At the DFT-r2SCAN level, Zr6AlGa2C3 (C2/m) shows a mean distance from Ga to its 12 nearest neighbours of 3.153 Å and a mean distance from Al to its 12 nearest neighbours of 3.157 Å.
According to DFT-r2SCAN, Al2 C3 Ga1 W6 (Cm, no. 8) has a mean distance from Ga to its 12 nearest neighbours of 2.847 Å and a mean distance from Al to its 12 nearest neighbours of 2.848 Å.
According to DFT-PBEsol, Co3 Ga1 In2 Sc6 (Cmmm, no. 65) has a mean distance from Ga to its 12 nearest neighbours of 3.057 Å.
According to DFT-r2SCAN, Ga1 Pt10 Sn1 (P-1, no. 2) has a mean distance from Ga to its 12 nearest neighbours of 2.779 Å.